Calculated properties

1. NiClBr, sheet: PBE+D3(BJ) a 3.550 Å, mean nearest-neighbour distance 2.447 Å, distance between the outermost atomic planes 2.732 Å
2. rock-salt CrN (Fm-3m): PBEsol (remark: not the ground state) total magnetic moment per atom 0.91 μB per atom